Computed values

SnGeSi2O8 [Pmmm], +2.4% uniaxial strain along [010]
functional: rigid-ion Morse (force field)
total energy per atom referenced to zero strain: 7.301 meV atom⁻¹
applied uniaxial stress (σ > 0 for tension): 9.906 GPa

rock salt PbSe, -3% strain along [111], no Poisson relaxation
functional: WC
total energy per atom referenced to zero strain: 6.135 meV atom⁻¹
applied uniaxial stress (σ > 0 for tension): -2.242 GPa

MoN2W [Pmm2], +1.5% strain along [010], no Poisson relaxation
functional: SevenNet-l3i5 (machine-learned potential)
total energy per atom referenced to zero strain: 4.307 meV atom⁻¹
applied uniaxial stress (σ > 0 for tension): 8.829 GPa

wurtzite GeSi [P63mc], uniaxial strain ∥ [0001]: -2.4%
functional: GFN1-xTB (tight binding)
total energy per atom referenced to zero strain: 5.794 meV atom⁻¹
applied uniaxial stress (σ > 0 for tension): -3.354 GPa